Simulation summary

1. orthorhombic InGa$_5$P$_6$ (space group #25), neutral P$_{Ga}$ center (site 3 of 3), 24-site supercell, all Δμ = 0 relative to the elemental phases: HSE06 (remark: doubtful: it includes the strain energy of another functional's geometry) formation energy 3.3 eV
2. tetragonal VW$_3$Cr$_4$ (110) surface (space group #123), 4.2 Å thick layer: HSE06 (remark: doubtful: it includes the strain energy of another functional's geometry) surface energy γ 3.7 J m-2
3. purple plague (AuAl2) (space group Fm-3m), Na substituting for Al, 12.5% Na: PBEsol near-Fermi-level density of states (DOS, window half-width ≈ 0.4 eV) 0.335 states/eV per atom
4. ScPdIn2, (001) film, about 11 Å thick (on the ordered crystal's own axes), with Al for the outermost In: HSE06 E$_{vac}$ − E$_F$ 4.1 eV
5. tetragonal RuCo$_2$CuAl$_4$ (100) surface (space group #139), 9.8 Å thick layer: r2SCAN surface energy γ 2.1 J m-2
6. Nb5Se4 (space group I4/m), (110) surface, 20.9 Å film: r2SCAN+SOC E$_{vac}$ − E$_F$ 3.7 eV
7. rhombohedral SnGeBi$_2$Te$_5$ (space group #160), Cl$_{Te}$ center (next to 6 Bi), substitution level 1/20: r2SCAN+rVV10 calculated HOMO-LUMO gap 0.000 eV
8. trigonal Cs$_2$LaAgI$_6$ (10$\bar{1}$0) surface (space group #164), 21.7 Å thick layer: r2SCAN calculated lowest direct band-gap energy E$_{dir}$ 2.951 eV
9. monoclinic Ca$_3$YNi$_8$ (space group #8), neutral Y$_{Ca}$ center (next to 3 Ca, 12 Ni and 1 Y), 36-site supercell, all Δμ = 0 relative to the elemental phases: SOGGA (remark: doubtful: it includes the strain energy of another functional's geometry) formation energy -0.9 eV
10. rhombohedral W$_2$Co$_3$Ni$_3$ (space group #155): LDA calculated band-gap energy 0.0 eV
11. PdNiSn, slab cut parallel to the (010) plane, approximately 9 Å thick, indexed in the ordered unit cell, with Ag on the outermost Pd sites: PBEsol near-Fermi-level density of states (DOS, window half-width ≈ 0.2 eV) 0.443 states/eV per atom
12. Au2Ag6Sb, (010) film, about 13 Å thick (on the ordered crystal's own axes), with Cd for the outermost Ag: PBEsol mean NN distance 2.853 Å, thickness excluding van der Waals radii 12.16 Å, nearest-neighbour distance from a substitution site to the rest of the slab 2.842 Å
13. orthorhombic La$_5$Si$_2$Te (space group #69), neutral Vac$_{Te}$ center, simulation box of 32 atoms: HISS+SOC near-Fermi-level density of states (DOS, window half-width ≈ 0.4 eV) 0.852 states/eV per atom
14. monoclinic CaCu$_{12}$ (space group #12), neutral Vac$_{Cu}$ center (site 3 of 3), Ca-rich limit, 26-atom supercell: r2SCAN+D3(BJ)-ATM formation energy 1.1 eV
15. monoclinic Pb$_2$RuBiO$_6$ (001) surface (space group #14), 16.6 Å thick layer: HSE06 (remark: not the ground state) calculated band-gap energy 1.4 eV
16. LaScGa2 (space group Fm-3m), neutral Sc-on-La antisite, 32-atom cell, from the pure elements: HSE06 (remark: doubtful: it includes the strain energy of another functional's geometry) formation energy 0.3 eV